Calculated properties

When the etch step (*Si)GeF3 + HCl(g) → *SiH + GeClF3(g) (HCl breaking the last Ge-Si back bond) on Si(111):H (1 H per top Si) (1.15 nm² cell) is calculated with transition-state theory on rev-vdW-DF2//r²SCAN+rVV10 (remark: r2SCAN+rVV10 missed its lab check on barriers; a lower path may exist), the log₁₀ of the barrier-crossing rate (s⁻¹ per free site) from the gas phase at 25 °C and 1 Torr is -24.7, the log₁₀ of the barrier-crossing rate (s⁻¹ per free site) from the gas phase at 250 °C and 1 Torr is -13.0, the log₁₀ of the barrier-crossing rate (s⁻¹ per free site) from the gas phase at 600 °C and 1 Torr is -6.6, the log10(k/s⁻¹) for barrier crossing from the adsorbed state at 25 °C is -19.2 and the log10(k/s⁻¹) for barrier crossing from the adsorbed state at 250 °C is -6.0.